* quartz (SiO2) (P3_221), (01-11) face: PBEsol valence band maximum below the vacuum level 7.99 eV; vs expt.: SiO2 (amorphous): ionisation energy 9.4 eV
* ZrO2 (110) surface (C2/c): r2SCAN γ_surf 0.66 J/m2; vs expt.: ZrO2 (monoclinic, P21/c): mean surface energy 3.4 J/m² (surface enthalpy, anhydrous surface, averaged over facets, calorimetry on nanoparticles)